Calculated properties

MGGAC gives the strontium iridium zinc oxide SrIrZnO5 (C2/c, No. 15) a density of states within about 0.4 eV of the Fermi energy of 0.154 states/eV per atom, a degree of spin polarisation around EF of 46.85 % and a highest spin magnetic moment among all atomic sites of 1.567 μB.
r²SCAN predicts that a (010)-oriented surface of Sc3As2Se (Immm, No. 71) (film thickness 10.8 Å) has a density of states within about 0.2 eV of the Fermi energy of 0.278 states/eV per atom.
PBEsol predicts that Ca6SiGeN6 (R3) (remark: doubtful) has a static dielectric constant ε0 of 15.2.
r²SCANh gives MgCd3Po4 (I-42m) a calculated largest eigenvalue gap in the neighborhood of the Fermi level of 0.724 eV and a calculated energy gap between occupied and unoccupied states of 0.724 eV.